Simulation summary

| formula | space group | case | functional | remark | result | observed |
|---|---|---|---|---|---|---|
| La2RhAs2 | No. 194 | - | r²SCAN | - | formation enthalpy -1.5 eV per atom | - |
| Fe2CrO4 | No. 115 | - | r2SCAN+U | the magnetic order is undecided | maximum local magnetic moment 3.99 Bohr magnetons; saturation magnetization 0.15 T | Fe2CrO4 (spinel, Fd-3m): saturation moment per atom = 0.29 μB (approximate) |
| CoNi5Ir | No. 8 | double counting: fixed, kelvin: 600 | PBEsol+DMFT at 600 K with a fixed double counting, paramagnetic | - | energy gap from paramagnetic DMFT 0.0 eV; DMFT quasiparticle mass enhancement m*/m_b 1.9; Sommerfeld constant per formula unit calculated within DMFT 63.9 mJ/(mol K²); largest dynamically screened local magnetic moment along a single axis in the paramagnetic phase (DMFT) 1.0 Bohr magnetons; largest instantaneous local magnetic moment along one axis from DMFT 1.67 Bohr magnetons | - |
| V2N | No. 58 | - | GGA-PBE | - | shear modulus of elasticity 151.1 GPa; Young's modulus of elasticity 379 GPa | - |
| NaOH | R3m | - | HSE06 | - | computed smallest direct gap 5.53 eV | - |
| LiS4 | No. 5 | - | TASK | - | computed TASK band gap indirectness (E_dir − E_g) 0.53 eV | - |
| MnSiP2 | No. 122 | - | r2SCAN+rVV10 | - | total magnetic moment per atom 0.0 μB per atom | - |
| RbMnF4 | No. 12 | - | GGA-PBE | - | total magnetic moment per atom 0.7 μB per atom | - |